Simulation summary

## NbRh (space group Pmma, no. 51), (100) top surface, current in that plane and perpendicular to [010], single crystal with fully diffuse surfaces
PBEsol + a Boltzmann size-effect model results
remark: not checked against measurements; its bulk resistivity comes from a calculation that missed its lab check; the lattice has imaginary phonons at 295 K in one or more functionals
ρ_film (5 nm, 295 K): 31.2 μΩ-cm
ρ_film (10 nm, 295 K): 28.2 μΩ-cm
ρ_film (20 nm, 295 K): 26.8 μΩ-cm